First-principles data

formula & case & method & remark & log10 gas pressure (bar, 25 °C) & log10 gas pressure (bar, 100 °C) & log10 gas pressure (bar, 400 °C) \\
\hline
an extra F atom in amorphous Ta4N & mean over cells, most stable site half filled in equilibrium with ideal F2 gas & RPBE on rescaled r²SCAN geometries & not checked against measurements; a most stable site has a host atom moved to another place, and a lower one may have been missed; a learned potential made the glass & -80.6 & -62.7 & -31.2 \\